Calculated properties

clean Si(001)-(2×1) surface with rebonded SB step edges, reaction Si3H8(g) → SiH(SiH3)2* + H* (dissociative adsorption) at two neighbouring rebonded atoms at a step's foot (bare Si and bare Si), 4.73 nm² supercell by r²SCAN+rVV10 (remark: not checked against measurements; other bonds change too; the steps were kept buckled, though a level form with spins is lower in some methods) → adsorption energy before reaction (negative if bound) -0.86 eV